We ran r2SCAN on a neutral Zr vacancy in ZrNi6Al [P4/mmm] (32-atom cell) and found that its DOS near E_F (about ±0.4 eV) is 0.641 states/eV per atom, its spin polarisation near the Fermi level is -52.91 %, its net μ_spin per cell is 5.532 μB and its largest single-site spin moment (m_max) is 0.379 μB.

We ran r2SCAN+rVV10 on Sn substituting for Ge (site 1 of 2) in γ-GeSe [P63mc] (1 in 16) and found that its unit-cell parameter a is 3.770 Å, its lattice parameter c is 15.64 Å, its average distance from the impurity site to the 3 nearest atoms is 2.680 Å and its relative change in volume per atom is 1.370 %.

When Ti5Ru [P4/mmm] is calculated with SevenNet-0 (machine-learned potential) (remark: doubtful: it relaxed to a cell whose proportions differ from the given one's by over 8%), the formation energy per atom is -0.29 eV/atom.

When a neutral Ta vacancy (V_Ta) in Ta2Nb5Rh [I4/mmm] (32-site supercell, all Δμ = 0 relative to the elemental phases) is calculated with r2SCAN, the E_f is 3.36 eV.

When Cl substituting for O (site 1 of 3) in SnGa2O4 [Ama2] (1 in 24) is calculated with MACE-MPA-0 (machine-learned potential), the energy of substitution is 1.99 eV.

When Cu2ZrS3 [P21/m] is calculated with LDA, the average electron effective mass is 0.64 mₑ.

When MgSnO3 [Cmcm] is calculated with PBEsol, the volume per atom is 10.9 Å³/atom.

When a neutral S vacancy (V_S) (site 1 of 2) in Cu2CdSnS3Se [Cm] (32-site supercell, all Δμ = 0 relative to the elemental phases) is calculated with AM05 (remark: doubtful: it includes the strain energy of another functional's geometry), the E_f is 1.50 eV.

We ran r2SCAN on an ultrathin sheet of TiMnS4 [P2/m] (2 layers thick) and found that its E_vac − E_VBM is 5.90 eV.

When Co6NiCu3 [P3m1] is calculated with OFR2 (remark: doubtful: it includes the strain energy of another functional's geometry), the formation energy per atom is 0.07 eV/atom.

We ran B1WC on Li6AsBi [Amm2] and found that its calculated electronic band gap is 0.84 eV.

We ran SOGGA on a (10-10) slab of NbV5 [P-3m1] (7.4 Å thin film) and found that its DOS near E_F (about ±0.2 eV) is 1.623 states/eV per atom.

When scandium aluminate (ScAlO3) [P21/m] is calculated with r2SCAN+rVV10, the formation energy per atom is -3.60 eV/atom.

When an ultrathin sheet of U2O4BrCl is calculated with optB86b-vdW+U+SOC, the EA is 5.61 eV.

We ran SevenNet-l3i5 (machine-learned potential) on Ge substituting for O (site 1 of 4) in CaAl4O7 [C2/c] (1 in 28) and found that its energy of substitution is 9.33 eV.

We ran PBEsol on Y6RuRh5 [Cmmm] and found that its DOS near E_F (about ±0.4 eV) is 0.417 states/eV per atom, its Hill shear modulus is 43.45 GPa, its VRH Young's modulus is 116.6 GPa, its Poisson's ratio (Voigt–Reuss–Hill average) is 0.342, its longitudinal sound speed in the polycrystalline material is 4.682 km s⁻¹ and its transverse elastic wave velocity in the polycrystal is 2.295 km s⁻¹.

We ran SCAN+rVV10 on Zn substituting for Al in HfAlC2 [P4/mmm] (1 in 8) and found that its DOS near E_F (about ±0.4 eV) is 0.497 states/eV per atom.

We ran r2SCAN on a sheet of NbCr2Se6 [C2/m] (1 layer) and found that its DOS near E_F (about ±0.2 eV) is 0.350 states/eV per atom, its spin polarisation near the Fermi level is 54.34 % and its largest single-site spin moment (m_max) is 2.837 μB.

We ran optB88-vdW on a neutral Al vacancy in Ba2GaAl [R3m] (28-atom cell) and found that its DOS near E_F (about ±0.4 eV) is 0.898 states/eV per atom.

We ran PBEsol on a substitutional Au impurity at the Ag site (Au_Ag) in Mg13Ag2 [P-1] (1 in every 6 substituted) and found that its energy of substitution is -0.90 eV.

We ran HISS on Ag10Au2AlSn3 [P4mm] (dopant pair: middle) (remark: doubtful) and found that its DOS near E_F (about ±0.4 eV) is 0.225 states/eV per atom.

When SrLaIr2Ge4 [Amm2] is calculated with r2SCAN+SOC (remark: doubtful: it includes the strain energy of another functional's geometry), the formation energy per atom is -0.76 eV/atom.

We ran PBEsol+D3 on a neutral P vacancy (V_P) (site 2 of 2) in Ga5P3As2 [Imm2] (50-site supercell) (remark: doubtful) and found that its net μ_spin per cell is 0.242 μB and its largest single-site spin moment (m_max) is 0.037 μB.

We ran PBEsol on a substitutional Mg impurity at the In site (Mg_In) (site 1 of 2) in RbAcIn2Br6 [R3] (1 in every 6 substituted) and found that its net μ_spin per cell is 1 μB and its largest single-site spin moment (m_max) is 0.157 μB.